DFT results

[PBEsol] 4H-CSi, Cd(Si) center, 4H polytype, hexagonal silicon site, q = +1, 3 unpaired spins (remark: its small supercell probably lowers the symmetry; from a small supercell, whose images affect the defect strongly; sensitive to a small gap between the defect's levels; one k-point may split these falsely by several percent): smallest eigenvalue of the on-site force-constant matrix of Cd = 12.3 eV/Å², on-site force constant of Cd along the intermediate principal axis = 12.6 eV/Å², on-site spring constant k_max of cadmium in the direction of greatest stiffness = 12.8 eV/Å²